| Formula | Space group | Functional | Remark | Formation energy per atom [eV per atom] | experiment |
|---|---|---|---|---|---|
| In3Au6BiSb2 | Cm | HSE | doubtful: it includes the strain energy of another functional's geometry | -0.07 | - |
| Mg5Zn | R32 | PET-OMAD-S (machine-learned potential) | - | 0.00 | - |
| Na6LaLuAs4 | C2/m | GGA-PBEsol | - | -0.64 | - |
| VO2 | I4/m | HSE | doubtful: it includes the strain energy of another functional's geometry | -2.50 | V2O4 (α, P21/c): formation enthalpy = -341.1 kcal/mol (298 K) |
| AgHg2GaS4 | I-42m | GGA-PBEsol | - | -0.35 | - |
| La2Cd3Ga2 | C2/m | SevenNet-0 (machine-learned potential) | - | -0.46 | - |
| In2Ga3Al3As8 | R3m | r²SCAN | - | -0.48 | - |
| TaW5As6 | Amm2 | MS-B86bl | doubtful: it includes the strain energy of another functional's geometry | 0.06 | - |